Simulation summary

RbAg₂MnCl₆ (space group P1̄, triclinic) by HSE06 → calculated electronic band gap 0.2 eV
Ti₂TaC₂ (space group C2/c, monoclinic) by r²SCAN → principal component of the electric field gradient at the tantalum site -24.7 ×10²¹ V/m², EFG asymmetry (Ta) 0.44, Ta quadrupolar coupling constant CQ (absolute value) 1893 MHz, highest Ta NQR frequency 397 MHz, principal component of the electric field gradient at the carbon site 0.40 ×10²¹ V/m², EFG asymmetry (C) 0.38
BaCaZn2Ga2 (space group P-3m1) by r²SCAN → principal component of the electric field gradient at the gallium site 8.06 ×10²¹ V/m², EFG asymmetry (Ga) 0.00, Ga quadrupolar coupling constant CQ (absolute value) 33.3 MHz, highest Ga NQR frequency 16.7 MHz
RbCuCl₃ (space group C2/c, monoclinic) by r²SCAN+U → principal component of the electric field gradient at the rubidium site 2.68 ×10²¹ V/m², EFG asymmetry (Rb) 0.67, Rb quadrupolar coupling constant CQ (absolute value) 8.65 MHz, highest Rb NQR frequency 4.63 MHz